Computed values

DD-RSH-CAM predicts that B_O in C-type Dy2O3 (remark: further charges may be stable) has a full width at half maximum of the emission band at 300 K for hole capture at charge +2 of 0.61 eV.